DFT results

DFT-PBEsol run on SnGeSeTe in #160 finished: bulk modulus = 45 GPa
DFT-PBE run on MgCd2Pr in #225 finished: bulk modulus = 48 GPa
MACE-MPA-0 (machine-learned potential) run on GaSc2AlO6 in #146 finished: bulk modulus = 175 GPa
PET-MAD-S 1.6 (machine-learned potential) run on Cd6Hg2MgZnTe10 in #6 finished: bulk modulus = 39 GPa
DFT-PBEsol run on CdHgZnS3 in #156 finished: bulk modulus = 65 GPa
PET-MAD-S 1.6 (machine-learned potential) run on BaSrBi in #44 finished: bulk modulus = 24 GPa
PET-OMAD-S+D3(BJ) (machine-learned potential) run on Bi2Sb6SeSTe10 in #6 finished: bulk modulus = 48 GPa
PET-OMat-S (machine-learned potential) run on Y2ScAl2InN6 in C2/m finished: bulk modulus = 131 GPa
EAM (force field) run on FeCo4 in I4/mmm finished: bulk modulus = 163 GPa
PET-OMat-S (machine-learned potential) run on Ag2CuSn in #25 finished: bulk modulus = 81 GPa
rVV10 run on InGaS2 in #186 finished: bulk modulus = 32 GPa
MACE-MPA-0+D3(BJ) (machine-learned potential) run on Bi4Sb4S6Te5Se in #6 finished: bulk modulus = 35 GPa
DFT-PBEsol run on Ba2Sr3Ta2Nb2O15 in #156 finished: bulk modulus = 130 GPa
DFT-PBEsol run on cubic gallium(III) arsenide finished: bulk modulus = 71 GPa; vs experiment: bulk modulus 76.9 GPa (extrapolated to 0 K)
PET-OMat-S+D3(BJ) (machine-learned potential) run on β-germanium(IV) nitride in #176 finished: bulk modulus = 179 GPa; vs experiment: bulk modulus 218 GPa (β)
r2SCAN+rVV10 run on PtOS in #156 finished: bulk modulus = 84 GPa
DFT-PBEsol run on Pb3S2Se in #12 finished: bulk modulus = 58 GPa
PET-OMAD-S (machine-learned potential) run on Mg3SiGe2N6 in #157 finished: bulk modulus = 143 GPa
MACE-MPA-0 (machine-learned potential) run on LuThAl6 in P-6m2 finished: bulk modulus = 85 GPa
MACE-MPA-0+D3(BJ) (machine-learned potential) run on CdHgZn2S4 in #6 finished: bulk modulus = 65 GPa
Stillinger-Weber (force field) run on zinc-blende HgSe in F-43m finished: bulk modulus = 52 GPa; vs experiment: bulk modulus 48.3 GPa
DFT-PBEsol run on LiSr3AsO6 in #167 finished: bulk modulus = 109 GPa
DFT-PBEsol run on cubic antiperovskite Sr3PbO finished: bulk modulus = 47 GPa
DFT-PBE run on GeSi4C in #156 finished: bulk modulus = 97 GPa
RPBE run on rocksalt germanium carbide in #225 finished: bulk modulus = 175 GPa
SevenNet-l3i5 (machine-learned potential) run on BaSr2CdFe2O6 in #8 finished: bulk modulus = 81 GPa
PET-OMat-S (machine-learned potential) run on Ta2NbC3 in P-3m1 finished: bulk modulus = 304 GPa
MACE-MPA-0 (machine-learned potential) run on InBAsP in I212121 finished: bulk modulus = 67 GPa
MACE-MPA-0 (machine-learned potential) run on Ti2HfCN2 in #139 finished: bulk modulus = 270 GPa
PET-OMAD-S+D3(BJ) (machine-learned potential) run on Mg4AsCl5 in #189 finished: bulk modulus = 39 GPa
PET-OMat-S (machine-learned potential) run on RuCuAl4 in I422 finished: bulk modulus = 76 GPa
PET-OMat-S+D3(BJ) (machine-learned potential) run on MoCrO5S in #6 finished: bulk modulus = 19 GPa